First-principles data

| Formula | Symmetry | Case | Functional | Result |
|---|---|---|---|---|
| Ta3Tl | P4/mmm, No. 123 | at 3 GPa | vdW-DF3-opt1 | softest optical mode frequency at q = 0 (negative if unstable) 109.2 cm-1 |
| Ti2Cr | Cmcm | - | vdW-DF3-opt1 | calculated E_gap 0.00 eV |